{"formula": "YPd7Si2", "sg": "I4/mmm", "case": "neutral Si vacancy, 30-atom cell, from the pure elements", "xc": "r2SCAN+D3(BJ)-ATM", "energy of formation [eV]": 2.8}
{"formula": "NiAgS4", "sg": "P2/c", "case": "neutral S vacancy (site 2 of 2), 24-atom cell, from the pure elements", "xc": "PET-OMat-S (machine-learned potential)", "energy of formation [eV]": 0.6}
{"formula": "Ba2PtCuSb2", "sg": "P-6m2", "case": "neutral Cu vacancy, 24-atom cell, from the pure elements", "xc": "PBEsol", "energy of formation [eV]": 0.6}
{"formula": "monoclinic GaInSTe", "sg": "Pm", "case": "neutral antisite Ga on the In sublattice (next to 1 In and 3 S), 32-atom host supercell, chemical potentials taken from the elemental phases", "xc": "LDA", "remark": "doubtful: it includes the strain energy of another functional's geometry", "energy of formation [eV]": 0.0}
{"formula": "trigonal Al3GaAs4", "sg": "P3m1", "case": "neutral Al vacancy (site 1 of 6), 64-atom host supercell, chemical potentials taken from the elemental phases", "xc": "PET-OMat-S (machine-learned potential)", "energy of formation [eV]": 3.6}
{"formula": "Y4Se3S", "sg": "Pm-3m", "case": "neutral Se vacancy, 32-atom cell, from the pure elements", "xc": "MS1", "remark": "doubtful: it includes the strain energy of another functional's geometry", "energy of formation [eV]": 3.5}
{"formula": "rhombohedral Zn7SeTe6", "sg": "R3m", "case": "neutral Te vacancy (site 1 of 6), 42-atom host supercell, chemical potentials taken from the elemental phases", "xc": "PBEsol", "energy of formation [eV]": 3.2}
{"formula": "monoclinic Al3Ga4P3As4", "sg": "Cm", "case": "neutral antisite As on the Al sublattice (next to 1 As and 3 P), 28-atom host supercell, chemical potentials taken from the elemental phases", "xc": "r2SCAN", "energy of formation [eV]": 3.0}
{"formula": "monoclinic Pb6Se5Te", "sg": "C2/m", "case": "neutral Pb vacancy (site 1 of 2), 36-atom host supercell, chemical potentials taken from the elemental phases", "xc": "LAK", "remark": "doubtful: it includes the strain energy of another functional's geometry", "energy of formation [eV]": 2.2}
{"formula": "Ba3Ti2SnO9", "sg": "Cmm2", "case": "neutral Ba-on-Ti antisite, 30-atom cell, from the pure elements", "xc": "HSE06", "energy of formation [eV]": 8.9}
{"formula": "rhombohedral AlTaHf2C3", "sg": "R3m", "case": "neutral Al vacancy, 28-atom host supercell, chemical potentials taken from the elemental phases", "xc": "r2SCAN+SOC", "remark": "doubtful: it includes the strain energy of another functional's geometry", "energy of formation [eV]": 4.0}
{"formula": "monoclinic Pt2IrRuLa8", "sg": "P2/m", "case": "neutral La vacancy (next to 1 Ir and 2 Pt), 24-atom host supercell, chemical potentials taken from the elemental phases", "xc": "PET-OMat-S (machine-learned potential)", "energy of formation [eV]": 2.1}
{"formula": "tetragonal Ag5Y4Mg", "sg": "P4/mmm", "case": "neutral Ag vacancy (site 1 of 3), 40-atom host supercell, chemical potentials taken from the elemental phases", "xc": "PBEsol", "energy of formation [eV]": 1.5}
{"formula": "orthorhombic Hg2RbF5", "sg": "Immm", "case": "neutral Rb vacancy, 32-atom host supercell, chemical potentials taken from the elemental phases", "xc": "HSE06", "remark": "doubtful: it includes the strain energy of another functional's geometry", "energy of formation [eV]": 6.4}
{"formula": "rhombohedral Fe9HfSc2", "sg": "R-3m", "case": "neutral Fe vacancy (site 2 of 3), 36-atom host supercell, chemical potentials taken from the elemental phases", "xc": "MACE-MPA-0 (machine-learned potential)", "energy of formation [eV]": 1.6}
{"formula": "monoclinic Al8As7Sb", "sg": "Cm", "case": "neutral Al self-interstitial, 48-atom host supercell, chemical potentials taken from the elemental phases", "xc": "PBEsol", "remark": "doubtful", "energy of formation [eV]": 2.6}
{"formula": "orthorhombic SnAl2Sr3Ge", "sg": "Imm2", "case": "neutral antisite Al on the Sn sublattice, 35-atom host supercell, chemical potentials taken from the elemental phases", "xc": "r2SCAN", "energy of formation [eV]": 1.2}
{"formula": "Mg2YPd5", "sg": "I4/mmm", "case": "neutral N interstitial, 32-atom cell, from the pure elements", "xc": "r2SCAN+D3(BJ)", "remark": "doubtful: it includes the strain energy of another functional's geometry", "energy of formation [eV]": 0.7}
{"formula": "SrCaZn2Si2", "sg": "P-3m1", "case": "neutral Si interstitial, 24-atom cell, from the pure elements", "xc": "HSE06", "remark": "doubtful: it includes the strain energy of another functional's geometry", "energy of formation [eV]": 2.5}
{"formula": "orthorhombic Al3Au2IrZrHf2", "sg": "Amm2", "case": "neutral antisite Hf on the Al sublattice (site 2 of 2), 36-atom host supercell, chemical potentials taken from the elemental phases", "xc": "PBEsol", "energy of formation [eV]": 1.2}
{"formula": "Rb2Ag2ZrSe2Te2", "sg": "C2", "case": "neutral Se interstitial, 36-atom cell, from the pure elements", "xc": "r2SCAN", "energy of formation [eV]": 0.5}
{"formula": "NbPdGe", "sg": "P-62m", "case": "neutral H interstitial, 27-atom cell, from the pure elements", "xc": "SevenNet-0 (machine-learned potential)", "energy of formation [eV]": 0.0}
{"formula": "tetragonal Al4GaIn3N8", "sg": "P-4", "case": "neutral N vacancy (next to 2 Al, 1 Ga and 1 In), 32-atom host supercell, chemical potentials taken from the elemental phases", "xc": "HSE06", "remark": "doubtful: it includes the strain energy of another functional's geometry", "energy of formation [eV]": 4.1}
{"formula": "tetragonal In2PdRh", "sg": "P4/mmm", "case": "neutral antisite Pd on the In sublattice, 32-atom host supercell, chemical potentials taken from the elemental phases", "xc": "PET-OMat-S (machine-learned potential)", "energy of formation [eV]": 0.1}
{"formula": "LiYMo3O8", "sg": "P3m1", "case": "neutral O vacancy (next to 1 Li), 26-atom cell, from the pure elements", "xc": "SCAN", "remark": "doubtful: it includes the strain energy of another functional's geometry", "energy of formation [eV]": 5.7}
{"formula": "monoclinic Pb2SrO2Cl2", "sg": "C2/m", "case": "neutral Li interstitial, 28-atom host supercell, chemical potentials taken from the elemental phases", "xc": "rev-vdW-DF2", "remark": "doubtful: it includes the strain energy of another functional's geometry", "energy of formation [eV]": -0.3}
{"formula": "CsAcS2", "sg": "R3m", "case": "neutral Ac-on-Cs antisite, 28-atom cell, from the pure elements", "xc": "r2SCAN", "energy of formation [eV]": 1.7}
{"formula": "tetragonal Cu7Co", "sg": "I4/mmm", "case": "neutral Cu vacancy (site 3 of 3), 32-atom cell, Cu-rich growth conditions", "xc": "PBEsol", "energy of formation [eV]": 1.5}
{"formula": "Hf5Zn", "sg": "P4/mmm", "case": "neutral Zn vacancy, 24-atom cell, Zn-rich", "xc": "HSE06", "remark": "doubtful: it includes the strain energy of another functional's geometry", "energy of formation [eV]": 1.7}
{"formula": "orthorhombic AlIrRuMo5", "sg": "Pmm2", "case": "neutral antisite Ir on the Ru sublattice, 32-atom host supercell, chemical potentials taken from the elemental phases", "xc": "LDA", "remark": "doubtful: it includes the strain energy of another functional's geometry", "energy of formation [eV]": -0.2}
{"formula": "triclinic MoTi5", "sg": "P-1", "case": "neutral Mo vacancy, 36-atom cell, Mo-rich growth conditions", "xc": "r2SCAN", "energy of formation [eV]": 2.5}
{"formula": "tetragonal CuBa2O2F2", "sg": "I4/mmm", "case": "neutral O self-interstitial, 35-atom host supercell, chemical potentials taken from the elemental phases", "xc": "SevenNet-0 (machine-learned potential)", "energy of formation [eV]": 0.4}